Simulation summary

compound	space group	case	theory	remark	result
ZrSi2 (zirconium disilicide)	Cmcm, No. 63	Cl interstitial (Cl_{i}), minimum-energy position, for HCl decomposing to dissolved Cl and free H2	RPBE on rescaled r2SCAN geometries	not checked against measurements	dissolution energy neglecting zero-point vibrations 5.00 eV; ZPE-corrected solution energy (ZPE from r2SCAN) 5.00 eV
HfN (hafnium nitride)	Fm-3m, No. 225	freestanding 0.8-nm-diameter nanowire oriented along the [110] direction, wire stoichiometry Hf7N7, 14 atoms in the 1D unit cell	r²SCAN	magnetic here, unlike the bulk, perhaps spuriously	average change in bond distances from the unrelaxed bulk cut to the optimized geometry -2.4 %; maximum wire width measured from nucleus to nucleus 7.2 Å
wurtzite ZnO with Li on 8.33% of the cation sites and Y on 8.33% of the cation sites	-	stress-free, one quasi-random Zn40Li4Y4O48 cell	r2SCAN+rVV10	-	average Z*_Born(O) for directions perpendicular to c -2.09 e; mean transverse (Born) effective charge Z*_T of O for displacement and polarization along c -2.14 e
pristine Mo(110) slab	-	band of the antisymmetric deformation of CH3 bonded to N (the higher in wavenumber of 2 such; 2 modes per cell) at the reacting site before the step NMe2* + H* → HNMe2 (earlier: HNMe2 dissociates at a bond to H), 1.1 nm² per periodic cell	GGA-PBEsol	not checked against measurements	IR intensity per cell with the field normal to the surface 9.0 km/mol
amorphous In-Ga-O with In:Ga = 2:1	-	Ga atom (bonded to 4 O; 3.27 Å from the defect) at an O vacancy holding one H (charge -1; as H on metal; the missing O was bonded to 4 In; nearest metals In at 2.0 Å, In at 2.2 Å, In at 2.4 Å, In at 2.6 Å and Ga at 3.4 Å)	HSE06 on r2SCAN geometries	such values missed their lab check; a learned potential made the glass; it may ionize in a larger cell; metals trap two of the electrons, and in HSE06 such forms are almost never as stable as charge +1; includes a lasting rearrangement of the glass	⁷¹Ga C_Q 22.9 MHz
N dangling bond (backed by two Si) with Se in place of the N near the interface of SiO2 on Si3N4	-	in the amorphous Si3N4, 4.4 Å away from interface 1	HISS	one site in one model; shallow levels aren't counted	thermodynamically stable charge state with E_F at the valence band maximum of amorphous Si3N4 2 e; thermodynamically stable charge state for E_F at the a-Si3N4 CBM 0.00 e
SiC	F-43m	O on C's site at the Si core of the 90° Shockley partial, Burgers vector 1/6⟨112⟩, line along ⟨110⟩, glide plane (111), core structure: glide set, with the double-period reconstruction, one defect per 12.3 Å of line	r²SCAN	not checked against measurements	ε(+2/+1) − E_VBM,bulk at the core 1.15 eV; ε(+1/0) − E_VBM,bulk at the core 1.24 eV; (+2/+1) transition level above the bulk valence band maximum for the defect in bulk material 1.43 eV; (+1/0) transition level above the bulk valence band maximum for the defect in bulk material 1.69 eV
HfZrO4	Pc	La on Hf's site next to Ta on Hf's site, polar orthorhombic phase, Hf and Zr in alternate (001) planes, charge +1, spin 1/2, about C1 symmetry, nucleus: O with 2 Hf at 2.03 to 2.15 Å and 1 Zr at 2.16 Å, 4.55 Å from the atom with the most spin	HSE	a lower, rearranged state exists	smallest-magnitude principal value of the ¹⁷O hyperfine tensor 0.31 MHz; oxygen-17 hyperfine interaction tensor eigenvalue with the middle absolute value 0.40 MHz; oxygen-17 hyperfine interaction tensor eigenvalue farthest from zero -11.4 MHz; core correction A_1c to the ¹⁷O Fermi-contact hyperfine coupling 3.23 MHz